α-cristobalite SiO2(101) at a hydroxyl coverage of 4.9 nm⁻² (one OH per silanol Si), reaction O-Si(SiCl3)Cl2* + H2O2 → O-Si(SiCl3)Cl(OOH)* + HCl (co-reactant's ligand exchange; following O-H* + Si2Cl6 → O-Si(SiCl3)Cl2* + HCl; the grafted Si is bonded to one O of the surface; SiCl3 = trichlorosilyl), simulation cell of area 1.63 nm² by r2SCAN+rVV10 (remark: this method missed its lab check on barriers) → activation barrier (from the adsorbed state) 0.83 eV, transition-state energy (relative to the separated reactants) 0.11 eV, reverse barrier (from the adsorbed products) 0.62 eV, overall barrier (largest rise from any state to a later one, desorption included) 0.83 eV